Computed values

Compound & System & Functional & Remark & Out-of-plane polar cation-anion offset in cation plane 13 [Å] & Out-of-plane polar cation-anion offset in cation plane 14 [Å] & Out-of-plane polar cation-anion offset in cation plane 15 [Å] & Out-of-plane polar cation-anion offset in cation plane 16 [Å] & Out-of-plane polar cation-anion offset in cation plane 17 [Å] \\
\hline
tetragonal P4mm BaTiO3(001) ferroelectric capacitor with Au(001) electrodes under short-circuit boundary conditions & 17 cation planes thick, ending in TiO2, fcc Au strained to fit the film, abrupt single-domain model, planes counted from the interface that the polarization points away from & r²SCAN+rVV10 & not checked against measurements & 0.02 & 0.00 & -0.04 & 0.00 & -0.07 \\
tetragonal P4mm KNbO3(001) ferroelectric capacitor with Pt(001) electrodes under short-circuit boundary conditions & 17 cation planes thick, ending in KO, fcc Pt strained to fit the film, abrupt single-domain model, planes counted from the interface that the polarization points away from & r²SCAN+rVV10 & not checked against measurements & 0.06 & 0.11 & 0.05 & 0.13 & -0.19 \\